DFT results

We ran RPBE//rev-vdW-DF2 on an atomic F overlayer on Si-terminated IrSi(011), with axes b < a < c (surface cell area 1.57 nm²) (remark: not checked against measurements; the surface itself rearranges) and found that its mean formation energy per adsorbate (5.7 per nm², against F2(g)) is -3.89 eV and its mean formation energy per adsorbate (6.4 per nm², against F2(g)) is -3.78 eV. We ran RPBE//rev-vdW-DF2 on Al(CH<sub>3</sub>)(ads) on Ir(211) (surface cell area 1.09 nm²) (remark: not checked against measurements) and found that its mean formation energy per adsorbate (0.9 per nm², against Al(s), CH4(g) and H2(g)) is -1.80 eV, its mean formation energy per adsorbate (2.7 per nm², against Al(s), CH4(g) and H2(g)) is -1.80 eV, its mean formation energy per adsorbate (3.7 per nm², against Al(s), CH4(g) and H2(g)) is -1.68 eV, its mean formation energy per adsorbate (5.5 per nm², against Al(s), CH4(g) and H2(g)) is -1.41 eV, its mean formation energy per adsorbate (6.4 per nm², against Al(s), CH4(g) and H2(g)) is -1.32 eV and its mean formation energy per adsorbate (8.2 per nm², against Al(s), CH4(g) and H2(g)) is -1.14 eV. When an adlayer of atomic Ni on Ni/Si-terminated NiSi(111) (1.16 nm² cell) is calculated with rev-vdW-DF2 (remark: not checked against measurements; the surface itself rearranges; at best metastable in rev-vdW-DF2; may be far too high, as forms that rebuild the surface were set aside), the mean formation energy per adsorbate (18.1 per nm², against Ni(s)) is -0.02 eV and the mean formation energy per adsorbate (23.3 per nm², against Ni(s)) is 0.04 eV. We ran rev-vdW-DF2 on an adlayer of Me-amd on Si-terminated MnP-type RhSi(011) (axes b < a < c) (1.58 nm² cell, Me-amd: N,N'-dimethylacetamidinate) (remark: not checked against measurements; a forced packing, past saturation) and found that its mean formation energy per adsorbate (5.1 per nm², against CH4(g), NH3(g) and H2(g)) is 4.10 eV. When an adlayer of Cp on Al-terminated γ-TiAl(110) (surface cell area 1.83 nm²) is calculated with optB88-vdW//rev-vdW-DF2 (remark: not checked against measurements), the mean formation energy per adsorbate (3.8 per nm², against CH4(g) and H2(g)) is 5.47 eV and the mean formation energy per adsorbate (4.4 per nm², against CH4(g) and H2(g)) is 5.50 eV. When CN(ads) on CoAl(110), mixed Al–Co termination (surface cell area 0.91 nm²) is calculated with RPBE//rev-vdW-DF2 (remark: not checked against measurements; at best metastable in rev-vdW-DF2), the mean formation energy per adsorbate (8.8 per nm², against CH4(g), NH3(g) and H2(g)) is 2.90 eV. When layer of C adatoms on the (10-11) surface of Ru (surface cell area 0.93 nm²) is calculated with RPBE//rev-vdW-DF2 (remark: the surface itself rearranges), the mean formation energy per adsorbate (11.9 per nm², against CH4(g) and H2(g)) is 1.97 eV, the mean formation energy per adsorbate (13.0 per nm², against CH4(g) and H2(g)) is 1.99 eV and the mean formation energy per adsorbate (15.1 per nm², against CH4(g) and H2(g)) is 2.09 eV. When an adlayer of atomic Br on Si-terminated ZrSi2(021) (axes c < a < b) (0.92 nm² cell) is calculated with rev-vdW-DF2 (remark: not checked against measurements), the mean formation energy per adsorbate (1.1 per nm², against Br2(g)) is -2.24 eV, the mean formation energy per adsorbate (2.2 per nm², against Br2(g)) is -2.22 eV, the mean formation energy per adsorbate (3.3 per nm², against Br2(g)) is -2.19 eV, the mean formation energy per adsorbate (4.4 per nm², against Br2(g)) is -2.05 eV, the mean formation energy per adsorbate (5.5 per nm², against Br2(g)) is -1.96 eV and the mean formation energy per adsorbate (6.6 per nm², against Br2(g)) is -1.89 eV. When CH(ads) on Mo(111) (surface cell area 1.2 nm²) is calculated with r2SCAN+rVV10//rev-vdW-DF2 (remark: the surface itself rearranges; at best metastable in rev-vdW-DF2; lies above a mixture of thinner and denser layers in rev-vdW-DF2), the mean formation energy per adsorbate (9.2 per nm², against CH4(g) and H2(g)) is 0.86 eV. When C adlayer on the Al-terminated θ-CuAl<sub>2</sub>(001) surface (surface cell area 1.46 nm²) is calculated with rev-vdW-DF2 (remark: not checked against measurements), the mean formation energy per adsorbate (0.7 per nm², against CH4(g) and H2(g)) is 1.94 eV. We ran r2SCAN+rVV10//rev-vdW-DF2 on adsorbed atomic cobalt on Co/Si-terminated CoSi<sub>2</sub>(110) (surface cell area 1.21 nm²) (remark: not checked against measurements; lies above a mixture of thinner and denser layers in rev-vdW-DF2; may include the slab's own magnetism) and found that its mean formation energy per adsorbate (12.4 per nm², against Co(s)) is 0.16 eV. When layer of I adatoms on the Si-terminated (110) surface of Mo<sub>3</sub>Si (surface cell area 1.35 nm²) is calculated with optB88-vdW//rev-vdW-DF2 (remark: not checked against measurements), the mean formation energy per adsorbate (0.7 per nm², against I2(g)) is -1.45 eV, the mean formation energy per adsorbate (1.5 per nm², against I2(g)) is -1.47 eV, the mean formation energy per adsorbate (4.4 per nm², against I2(g)) is -1.50 eV, the mean formation energy per adsorbate (5.2 per nm², against I2(g)) is -1.51 eV, the mean formation energy per adsorbate (5.9 per nm², against I2(g)) is -1.53 eV and the mean formation energy per adsorbate (6.7 per nm², against I2(g)) is -1.38 eV. We ran optB88-vdW//rev-vdW-DF2 on CH<sub>3</sub>CH(CH<sub>3</sub>)O(ads) on TiN(100), mixed N–Ti termination (surface cell area 1.07 nm²) (remark: not checked against measurements; lies above a mixture of thinner and denser layers in rev-vdW-DF2) and found that its mean formation energy per adsorbate (1.9 per nm², against CH4(g), H2O(g) and H2(g)) is 0.56 eV and its mean formation energy per adsorbate (2.8 per nm², against CH4(g), H2O(g) and H2(g)) is 0.51 eV. When atomic Br overlayer on the Si-terminated (112) plane of MoSi<sub>2</sub> with tetragonal crystal structure (surface cell area 1.24 nm²) is calculated with RPBE//rev-vdW-DF2 (remark: not checked against measurements), the mean formation energy per adsorbate (0.8 per nm², against Br2(g)) is -1.78 eV, the mean formation energy per adsorbate (3.2 per nm², against Br2(g)) is -1.68 eV and the mean formation energy per adsorbate (4.8 per nm², against Br2(g)) is -1.60 eV. We ran optB88-vdW//rev-vdW-DF2 on an adlayer of atomic N on Ni(111) (0.85 nm² cell) (remark: not checked against measurements) and found that its mean formation energy per adsorbate (1.2 per nm², against N2(g)) is -0.22 eV, its mean formation energy per adsorbate (4.7 per nm², against N2(g)) is -0.20 eV, its mean formation energy per adsorbate (7.1 per nm², against N2(g)) is -0.06 eV and its mean formation energy per adsorbate (18.9 per nm², against N2(g)) is 1.37 eV. We ran optB88-vdW//rev-vdW-DF2 on atomic F adlayer on Al/Ni-terminated NiAl(110) (surface cell area 0.94 nm²) (remark: not checked against measurements; the surface itself rearranges; lies above a mixture of thinner and denser layers in rev-vdW-DF2; may be far too high, as forms that rebuild the surface were set aside) and found that its mean formation energy per adsorbate (14.9 per nm², against F2(g)) is -3.90 eV. When layer of N adatoms on the Si-terminated (110) surface of Mo<sub>5</sub>Si<sub>3</sub> (surface cell area 1.01 nm²) is calculated with rev-vdW-DF2 (remark: not checked against measurements), the mean formation energy per adsorbate (1.0 per nm², against N2(g)) is -0.98 eV. When an adlayer of TaCp on Si-terminated TaSi2(10-12) (surface cell area 2.04 nm²) is calculated with RPBE//rev-vdW-DF2 (remark: not checked against measurements), the mean formation energy per adsorbate (0.5 per nm², against Ta(s), CH4(g) and H2(g)) is 4.70 eV, the mean formation energy per adsorbate (1.0 per nm², against Ta(s), CH4(g) and H2(g)) is 4.72 eV and the mean formation energy per adsorbate (1.5 per nm², against Ta(s), CH4(g) and H2(g)) is 4.94 eV. When CN(ads) on RhAl(110), mixed Al–Rh termination (surface cell area 1.01 nm²) is calculated with optB88-vdW//rev-vdW-DF2 (remark: not checked against measurements; the surface itself rearranges; lies above a mixture of thinner and denser layers in rev-vdW-DF2; may be far too high, as forms that rebuild the surface were set aside), the mean formation energy per adsorbate (9.9 per nm², against CH4(g), NH3(g) and H2(g)) is 2.84 eV. When C<sub>2</sub>H<sub>5</sub>(ads) on IrAl(110), mixed Al–Ir termination (surface cell area 1.02 nm²) is calculated with optB88-vdW//rev-vdW-DF2 (remark: not checked against measurements), the mean formation energy per adsorbate (6.8 per nm², against CH4(g) and H2(g)) is 1.24 eV, the mean formation energy per adsorbate (7.8 per nm², against CH4(g) and H2(g)) is 1.40 eV and the mean formation energy per adsorbate (8.8 per nm², against CH4(g) and H2(g)) is 1.73 eV. When C<sub>2</sub>H<sub>5</sub>(ads) on Al<sub>3</sub>Sc(111), mixed Al–Sc termination (surface cell area 1.16 nm²) is calculated with optB88-vdW//rev-vdW-DF2 (remark: not checked against measurements; at best metastable in rev-vdW-DF2; a forced packing, past saturation), the mean formation energy per adsorbate (12.1 per nm², against CH4(g) and H2(g)) is 2.86 eV. When a layer of adsorbed CH<sub>2</sub>CHCH<sub>2</sub> on the Si-terminated PtSi(011) slab (axes labelled so that b < a < c) (surface cell area 1.58 nm²) is calculated with r2SCAN+rVV10//rev-vdW-DF2 (remark: not checked against measurements; the surface itself rearranges), the mean formation energy per adsorbate (7.6 per nm², against CH4(g) and H2(g)) is 3.15 eV. We ran r2SCAN+rVV10//rev-vdW-DF2 on an atomic O adlayer on the Sc/Si-terminated ScSi(010) surface (c < a < b) (surface cell area 1.16 nm²) (remark: not checked against measurements; the surface itself rearranges; the program warned about an electronic state; may be far too high, as forms that rebuild the surface were set aside) and found that its mean formation energy per adsorbate (15.5 per nm², against O2(g)) is -4.39 eV. When layer of F adatoms on the (211) surface of Rh (surface cell area 1.07 nm²) is calculated with RPBE//rev-vdW-DF2 (remark: the surface itself rearranges; may be far too high, as forms that rebuild the surface were set aside), the mean formation energy per adsorbate (22.5 per nm², against F2(g)) is -1.61 eV.